DFT results

According to HSE06 ΔSCF on r²SCAN+rVV10 geometries, a C atom (in a molecule with no bond to the surface; bonded to 2 H, C and Ru; one of 2 alike) of intact adsorbed (2,4-dimethylpentadienyl)(ethylcyclopentadienyl)ruthenium on (101) surface of α-cristobalite SiO2 with a single-silanol density of 4.9 nm⁻² (coverage 0.61 × 10¹⁴ cm⁻²) (remark: not checked against measurements) has a core-level C 1s binding-energy shift (relative to C bonded to 2 H, C and Ru in gaseous Ru(EtCp)(dmpd)) of 0.12 eV.